r2SCAN+rVV10 predicts that triclinic C19H16N2O4 [P1] has an electron density of states mass of 6.4 m_e, an effective density of conduction states at 300 K of 4.1e+20 per cm³, a distance to the next conduction band of 1.43 eV, a hole mass of 6.4 m_e, a hole density of states mass of 8.2 m_e and an effective density of valence states at 300 K of 5.9e+20 per cm³. r2SCAN+rVV10 gives triclinic C28H28CoN2O6 [P-1] an electron density of states mass of 4.1 m_e, an effective density of conduction states at 300 K of 2e+20 per cm³, a distance to the next conduction band of its spin of 0.01 eV, a distance to the conduction bottom of the other spin of 0.02 eV, a hole density of states mass of 14 m_e and an effective density of valence states at 300 K of 1.3e+21 per cm³. r²SCAN gives orthorhombic Zn2TiON2 [Cmc21] an electron density of states mass of 1.5 m_e, an effective density of conduction states at 300 K of 4.5e+19 per cm³, a distance to the next conduction band of 0.34 eV, a hole mass of 1.7 m_e, a hole density of states mass of 3.0 m_e and an effective density of valence states at 300 K of 1.3e+20 per cm³. r2SCAN+U gives monoclinic IrV3O9 [C2/c] an electron density of states mass of 2.8 m_e, an effective density of conduction states at 300 K of 1.2e+20 per cm³, a distance to the next conduction band of 0.03 eV, a hole mass of 2.3 m_e, a hole density of states mass of 4.5 m_e and an effective density of valence states at 300 K of 2.4e+20 per cm³. r2SCAN+U predicts that Ca2TiTaO6 [P21/m] has an electron density of states mass of 2.0 m_e, an effective density of conduction states at 300 K of 7.1e+19 per cm³, a distance to the next conduction band of its spin of 0.09 eV, a hole mass of 3.4 m_e, a hole density of states mass of 5.4 m_e and an effective density of valence states at 300 K of 3.2e+20 per cm³. r²SCAN gives monoclinic CaSbF5 [Cc] an electron density of states mass of 1.7 m_e, an effective density of conduction states at 300 K of 5.8e+19 per cm³, a distance to the next conduction band of 0.78 eV, a hole mass of 5.9 m_e, a hole density of states mass of 16 m_e and an effective density of valence states at 300 K of 1.6e+21 per cm³. r²SCAN gives cubic LiTaRuSi [F-43m] an electron density of states mass of 0.74 m_e, an effective density of conduction states at 300 K of 1.6e+19 per cm³, a distance to the next conduction band of 1.40 eV, a hole mass of 0.63 m_e, a hole density of states mass of 2.5 m_e and an effective density of valence states at 300 K of 1e+20 per cm³. r2SCAN+U predicts that monoclinic Li4PbMnO6 [C2] has an electron density of states mass of 4.6 m_e, an effective density of conduction states at 300 K of 2.5e+20 per cm³, a distance to the next conduction band of its spin of 0.06 eV, a hole mass of 2.7 m_e, a hole density of states mass of 4.2 m_e and an effective density of valence states at 300 K of 2.2e+20 per cm³. r2SCAN+U gives tetragonal K11LiMn4O16 [I-42m] an electron density of states mass of 19 m_e, an effective density of conduction states at 300 K of 2.1e+21 per cm³, a distance to the next conduction band of its spin of 0.06 eV, a hole mass of 16 m_e, a hole density of states mass of 12 m_e and an effective density of valence states at 300 K of 1.1e+21 per cm³. r2SCAN+rVV10 gives rhombohedral C21H30AgF6Sb [R3] an electron density of states mass of 2.6 m_e, an effective density of conduction states at 300 K of 1.1e+20 per cm³, a distance to the next conduction band of 0.98 eV, a hole mass of 8.6 m_e, a hole density of states mass of 9.2 m_e and an effective density of valence states at 300 K of 7e+20 per cm³. r²SCAN gives monoclinic KGaH3BP2O10 [C2/c] an electron density of states mass of 0.54 m_e, an effective density of conduction states at 300 K of 9.9e+18 per cm³, a distance to the next conduction band of 1.92 eV, a hole mass of 6.2 m_e, a hole density of states mass of 9.8 m_e and an effective density of valence states at 300 K of 7.7e+20 per cm³. r²SCAN gives monoclinic Ba2GdPaO6 [C2/m] an electron density of states mass of 31 m_e, an effective density of conduction states at 300 K of 4.3e+21 per cm³, a distance to the next conduction band of its spin of 0.40 eV, a distance to the conduction bottom of the other spin of 0.01 eV, a hole mass of 1.3 m_e and a hole density of states mass of 2.2 m_e. r²SCAN gives rhombohedral BaZn2(AsO4)2 [R-3] an electron density of states mass of 0.39 m_e, an effective density of conduction states at 300 K of 6.2e+18 per cm³, a distance to the next conduction band of 2.10 eV, a hole mass of 2.7 m_e, a hole density of states mass of 7.2 m_e and an effective density of valence states at 300 K of 4.9e+20 per cm³. r²SCAN gives monoclinic Rb4GeSiO6 [Cm] an electron density of states mass of 0.45 m_e, an effective density of conduction states at 300 K of 7.6e+18 per cm³, a distance to the next conduction band of 2.26 eV, a hole density of states mass of 25 m_e, an effective density of valence states at 300 K of 3.1e+21 per cm³ and a distance to the next valence band of 0.07 eV. r²SCAN gives monoclinic CoInTiSe3 [P21/m] an electron density of states mass of 2.7 m_e, an effective density of conduction states at 300 K of 1.1e+20 per cm³, a distance to the next conduction band of its spin of 0.03 eV, a hole mass of 2.5 m_e, a hole density of states mass of 3.7 m_e and an effective density of valence states at 300 K of 1.8e+20 per cm³. r²SCAN gives orthorhombic CaSn2O2(PO4)2 [Fddd] an electron density of states mass of 0.45 m_e, an effective density of conduction states at 300 K of 7.5e+18 per cm³, a distance to the next conduction band of 1.53 eV, a hole mass of 5.6 m_e, a hole density of states mass of 7.6 m_e and an effective density of valence states at 300 K of 5.2e+20 per cm³.